Computed values

When orthorhombic ordered In0.25Ga0.25Al0.5Sb (space group No. 16) is calculated with DFT (PBE), the density of states within about 0.4 eV of the Fermi level is 0.369 states/eV per atom. We ran DFT (r2SCAN) on indium substituting for germanium (In_Ge) (site 4 of 5) in trigonal Ge5Si2C (space group No. 156) (20% In doping) and found that its density of states within about 0.4 eV of the Fermi level is 0.152 states/eV per atom. When lead substituting for titanium (Pb_Ti) (6-fold site) in hexagonal TiO (space group No. 189) (5.56% Pb doping) is calculated with r2SCAN+SOC, the density of states within about 0.4 eV of the Fermi level is 0.182 states/eV per atom. We ran DFT (PBEsol) on Zn substituting for Si in WGeSi (space group I4mm) (1 in 9) and found that its density of states within about 0.4 eV of the Fermi level is 0.252 states/eV per atom. We ran DFT-LDA on niobium substituting for titanium (Nb_Ti) in hexagonal TiMoN2 (space group No. 187) (11.1% Nb doping) and found that its density of states within about 0.4 eV of the Fermi level is 0.305 states/eV per atom. When magnesium substituting for zinc (Mg_Zn) in orthorhombic PdZnAl4 (space group No. 23) (-1.2% (100) epitaxial strain, dopant fraction 1/4) is calculated with AM05, the density of states within about 0.4 eV of the Fermi level is 0.354 states/eV per atom. When titanium substituting for niobium (Ti_Nb) in δ′-NbN (12.5% Ti doping) is calculated with DFT (PBE), the density of states within about 0.4 eV of the Fermi level is 0.280 states/eV per atom. We ran DFT (r2SCAN) on bromine substituting for selenium (Br_Se) (3-fold site) in triclinic Ir3Te4Se4 (space group No. 2) (substitution level 1/12) and found that its density of states within about 0.4 eV of the Fermi level is 0.341 states/eV per atom. We ran DFT (PBE) on cubic Al3Pb (space group No. 221) (remark: doubtful) and found that its density of states within about 0.4 eV of the Fermi level is 0.480 states/eV per atom. When a neutral V-on-Ir antisite (site 1 of 2) in VIr3 (space group I4/mmm) (32-atom cell) is calculated with r2SCAN+SOC, the density of states within about 0.4 eV of the Fermi level is 0.745 states/eV per atom. We ran MS2 on bismuth substituting for silicon (Bi_Si) in cubic CoNi3Si8 (space group No. 221) (substitution level 1/16) and found that its density of states within about 0.4 eV of the Fermi level is 0.264 states/eV per atom. We ran PBE+D3(BJ) on chlorine substituting for tellurium (Cl_Te) in 1T-ZrTe2 (space group No. 164) (substitution level 1/18) and found that its density of states within about 0.4 eV of the Fermi level is 0.364 states/eV per atom. When a neutral arsenic-site vacancy (V_As) (6-fold site) in hexagonal Ti2GaAs3 (space group No. 187) (periodic cell with 24 atoms) is calculated with revPBE, the density of states within about 0.4 eV of the Fermi level is 0.568 states/eV per atom. When cubic CaLaCd2 (space group No. 225) is calculated with DFT (r2SCAN), the density of states within about 0.4 eV of the Fermi level is 0.635 states/eV per atom. When Ba2YCu3O8 (space group P4/mmm) is calculated with DFT (r2SCAN), the density of states within about 0.4 eV of the Fermi level is 0.450 states/eV per atom. We ran GFN1-xTB (tight binding) on monoclinic Ge3C2 (space group No. 8) (remark: doubtful: it relaxed to a cell whose proportions differ from the given one's by over 8%) and found that its density of states within about 0.4 eV of the Fermi level is 0.162 states/eV per atom.